DFT results

Compound	Method	Remark	Reaction energy (each species adsorbed separately) [eV]
surface reaction CH<sub>2</sub>CCHC_ads → CHCCHC_ads + H_ads on single-crystal Ru(10-11)	r²SCAN+rVV10//rev-vdW-DF2	not checked against measurements	-0.47